With PET-OMAD-S (machine-learned potential), we obtain for orthorhombic TaRu₃C₄ (Cmmm, no. 65) a volume of 10.0 Å3/atom.
With r2SCAN+D3(BJ), we obtain for Cu2SeBr2 (Pmmm) (at 2 GPa) a volume of 24.0 Å3/atom.